Computed values

| Crystal | Symmetry | Case | Theory | Result |
|---|---|---|---|---|
| LaRu2C2 | Fddd | (111) slab | RPBE | RPBE adsorption energy of H -0.45 eV; RPBE E_ad(OH) -1.32 eV; relative adsorption energy E_ad(H) − E_ad(OH) at the RPBE level 0.88 eV |
| BaPt | P63/mmc | (10-10) surface | RPBE | RPBE adsorption energy of H -0.31 eV; RPBE E_ad(CO) -1.58 eV; relative adsorption energy E_ad(H) − E_ad(CO) at the RPBE level 1.26 eV |